Computed values

ZnCd5S2Se4 in R3, #146 | Stillinger-Weber (force field) | elastic constant C44 32.15 GPa | highest zone-centre vibration of the computed cell 399.9 cm⁻¹ | energy of mixing from Cd3SSe2 and Zn3SSe2 in the R3 structure 5.055 meV/atom | Poisson's ratio (Hill average) 0.256 | longitudinal speed of sound in a polycrystal 4.381 km/s | transverse speed of sound in a polycrystal 2.509 km/s
Hg2SSe in P3m1, #156 | Stillinger-Weber (force field) | elastic constant C44 19.19 GPa | Poisson's ratio (Hill average) 0.340 | longitudinal speed of sound in a polycrystal 3.314 km/s | transverse speed of sound in a polycrystal 1.631 km/s | elastic Debye temperature 182.8 K
Ni2AsBi in P-6m2, #187 | PET-OMat-S (machine-learned potential) | elastic constant C44 28.66 GPa | Poisson's ratio (Hill average) 0.379 | longitudinal speed of sound in a polycrystal 3.843 km/s | transverse speed of sound in a polycrystal 1.696 km/s | elastic Debye temperature 221.4 K
In3Ga2Al2As7 in R3m, #160 | MACE-MPA-0 (machine-learned potential) | elastic constant C44 21.24 GPa | Poisson's ratio (Hill average) 0.314 | Vickers hardness (empirical estimate) 3.720 GPa
FeCoPd in I4mm | PET-OMat-S (machine-learned potential) (remark: doubtful: it relaxed to a cell whose proportions differ from the given one's by over 8%) | elastic constant C44 89.56 GPa | Poisson's ratio (Hill average) 0.357 | longitudinal speed of sound in a polycrystal 5.059 km/s | transverse speed of sound in a polycrystal 2.388 km/s | elastic Debye temperature 340.4 K
TiCoNiAl in P4mm, #99 | PET-OMat-S (machine-learned potential) | elastic constant C44 83.13 GPa | Poisson's ratio (Hill average) 0.334 | longitudinal speed of sound in a polycrystal 6.095 km/s | transverse speed of sound in a polycrystal 3.044 km/s | elastic Debye temperature 435.3 K
HgZnTeSe in P3m1, #156 | PBE (remark: doubtful) | elastic constant C44 14.26 GPa | Poisson's ratio (Hill average) 0.341 | longitudinal speed of sound in a polycrystal 3.021 km/s | transverse speed of sound in a polycrystal 1.483 km/s | elastic Debye temperature 159.6 K
HfSiO4 (hafnium silicate) in I41/amd, #141 | MACE-MPA-0 (machine-learned potential) | elastic constant C44 105.4 GPa | Poisson's ratio (Hill average) 0.292 | longitudinal speed of sound in a polycrystal 7.264 km/s | transverse speed of sound in a polycrystal 3.934 km/s | elastic Debye temperature 587.6 K
GaAl5N6 in P31m, #157 | SevenNet-l3i5 (machine-learned potential) | elastic constant C44 103.0 GPa | Poisson's ratio (Hill average) 0.257 | Vickers hardness (empirical estimate) 16.80 GPa
Sc2SeTe2 in P-6m2, #187 | PET-OMat-S (machine-learned potential) | elastic constant C44 13.94 GPa | Poisson's ratio (Hill average) 0.348 | longitudinal speed of sound in a polycrystal 3.973 km/s | transverse speed of sound in a polycrystal 1.918 km/s | elastic Debye temperature 204.6 K
CdZn4S4Te in R3m, #160 | PBE | elastic constant C44 21.23 GPa | Poisson's ratio (Hill average) 0.310 | longitudinal speed of sound in a polycrystal 4.503 km/s | transverse speed of sound in a polycrystal 2.365 km/s | elastic Debye temperature 276.4 K
In3Al2P5 in R3m | PET-OMat-S (machine-learned potential) | elastic constant C44 32.28 GPa | Poisson's ratio (Hill average) 0.270 | Vickers hardness (empirical estimate) 5.486 GPa | longitudinal speed of sound in a polycrystal 5.497 km/s | transverse speed of sound in a polycrystal 3.086 km/s | elastic Debye temperature 354.1 K